K2NiF4-type CoK2F4; PBEsol; N(E) within ~0.2 eV of EF 0.690 states/eV per atom; spin polarisation in the vicinity of the Fermi level -99.96 %; maximum site-projected spin moment 2.615 μB
Cu4Ag2Ni in I4mm, at 4 GPa; vdW-DF-cx; N(E) within ~0.2 eV of EF 0.336 states/eV per atom
hexagonal close-packed Tc, +1.2% uniaxial deformation along [1-100]; vdW-DF-cx; N(E) within ~0.2 eV of EF 0.995 states/eV per atom; avg. Fermi velocity vF 5.086 10⁵ m/s; strain energy 1.997 meV atom⁻¹; applied uniaxial stress (σ > 0 for tension) 4.298 GPa
CsCl-type PdMg in Pm-3m; BLYP; N(E) within ~0.2 eV of EF 0.439 states/eV per atom; avg. Fermi velocity vF 8.608 10⁵ m/s
CuCaO2 in Cmcm, in the SrCuO2 lattice; LDA; N(E) within ~0.2 eV of EF 0.177 states/eV per atom
ZrHf2Se4Te2 in P3m1, +2% (0001) biaxial strain; rev-vdW-DF2; N(E) within ~0.2 eV of EF 0.215 states/eV per atom; strain energy 7.650 meV atom⁻¹; mean in-plane normal stress in the tension-positive convention 2.174 GPa
NbSe2, 2D sheet, -0.5% equibiaxial in-plane strain; PBEsol; N(E) within ~0.2 eV of EF 0.879 states/eV per atom; strain energy 0.913 meV atom⁻¹; mean normal membrane stress (tension positive) -0.639 N/m
CoC in Pnma; r²SCAN; N(E) within ~0.2 eV of EF 0.667 states/eV per atom; spin polarisation in the vicinity of the Fermi level -38.85 %; maximum site-projected spin moment 1.820 μB
TaGeSi in P3212; r²SCAN; N(E) within ~0.2 eV of EF 0.326 states/eV per atom
Ti2YScO6 in P3m1, at 6 GPa; SCAN; N(E) within ~0.2 eV of EF 0.370 states/eV per atom; spin polarisation in the vicinity of the Fermi level 99.99 %; maximum site-projected spin moment 0.945 μB
SbVAs2Cl2 in P3m1; LDA; N(E) within ~0.2 eV of EF 0.563 states/eV per atom; spin polarisation in the vicinity of the Fermi level -21.25 %; maximum site-projected spin moment 0.537 μB
HfVSiGe in Pmm2, +3.6% biaxial strain in the (001) plane; PBE; N(E) within ~0.2 eV of EF 0.495 states/eV per atom; strain energy 26.66 meV atom⁻¹; mean in-plane normal stress in the tension-positive convention 7.541 GPa
Pt in Fm-3m; optB88-vdW; N(E) within ~0.2 eV of EF 1.890 states/eV per atom; avg. Fermi velocity vF 4.083 10⁵ m/s; Voigt–Reuss–Hill shear modulus 55.86 GPa; E_VRH 155.8 GPa; elastic stiffness coefficient c11 303.0 GPa; elastic stiffness coefficient c12 218.1 GPa [experiment: shear modulus = 62 GPa, Young's modulus = 170 GPa (fcc, 293 K), C11 = 346.7 GPa (single crystal, 300 K), C12 = 251 GPa (fcc)]
hcp La; PBE; N(E) within ~0.2 eV of EF 1.938 states/eV per atom
ordered Ta0.4Nb0.6N in R-3m; PBEsol; N(E) within ~0.2 eV of EF 0.443 states/eV per atom
VTiC2 in P4/mmm; PBEsol; N(E) within ~0.2 eV of EF 0.416 states/eV per atom; avg. Fermi velocity vF 4.365 10⁵ m/s; Voigt–Reuss–Hill shear modulus 213.4 GPa; E_VRH 516.2 GPa; elastic stiffness coefficient c11 567.8 GPa; elastic stiffness coefficient c12 189.3 GPa